First-principles data

CoRb2Br2F2 (space group C2/m, #12) / r2SCAN+U+rVV10 / effective valence band density of states (300 K): 4.4e+20 cm⁻³ / energy separation to the next valence band of the same spin: 0.42 eV / energy spacing ΔE between the α- and β-spin valence-band tops: 0.18 eV
PbInCrF6 (space group P-31c) / r2SCAN+U / effective valence band density of states (300 K): 2.4e+20 cm⁻³ / energy separation to the next valence band of the same spin: 0.04 eV / energy spacing ΔE between the α- and β-spin valence-band tops: 0.19 eV
Na2Cu(C5O5)2·6H2O (space group P-1, #2) / r2SCAN+rVV10 / effective valence band density of states (300 K): 1.8e+20 cm⁻³ / energy separation to the next valence band of the same spin: 0.09 eV / energy spacing ΔE between the α- and β-spin valence-band tops: 0.01 eV
V4ZnS8 (space group F-43m, #216) / r²SCAN / effective valence band density of states (300 K): 1e+21 cm⁻³ / energy separation to the next valence band of the same spin: 0.00 eV / energy spacing ΔE between the α- and β-spin valence-band tops: 0.05 eV
CrCsF6 (space group R-3m, #166) / r2SCAN+U / effective valence band density of states (300 K): 1.4e+21 cm⁻³ / energy separation to the next valence band of the same spin: 1.23 eV / energy spacing ΔE between the α- and β-spin valence-band tops: 1.36 eV
Ba3V2Se3S4 (space group P63) / r2SCAN+rVV10 / effective valence band density of states (300 K): 1.8e+20 cm⁻³ / energy separation to the next valence band of the same spin: 0.00 eV / energy spacing ΔE between the α- and β-spin valence-band tops: 0.81 eV
VFr4S4 (space group P4_2/nmc, #137) / r2SCAN+rVV10 / effective valence band density of states (300 K): 8.9e+19 cm⁻³ / energy separation to the next valence band of the same spin: 0.00 eV / energy spacing ΔE between the α- and β-spin valence-band tops: 1.54 eV
PuAcTl2S4 (space group P2/m, #10) / r2SCAN+rVV10 / effective valence band density of states (300 K): 1e+20 cm⁻³ / energy separation to the next valence band of the same spin: 0.03 eV / energy spacing ΔE between the α- and β-spin valence-band tops: 0.65 eV